| crystal | system | theory | remark | q$_{Bader}$ of the reacting C atom at the transition state [e] | q$_{Bader}$ of the reacting H atom at the transition state [e] |
|---|---|---|---|---|---|
| bare Ru(0001) | reaction Hf(NEtMe)4 → C12H31HfN4* + H* (by C-H scission; Hf(NEtMe)4 = tetrakis(ethylmethylamido)hafnium) at a full inhibitor layer of bis(dimethylamino)dimethylsilane (bound by SiMe2(NMe2)2 → SiC6H17N2* + ½ H2; 1.9 per nm²), 1.57 nm² cell | r²SCAN+rVV10 | the inhibitors move aside, over an unknown barrier | -0.16 | -0.06 |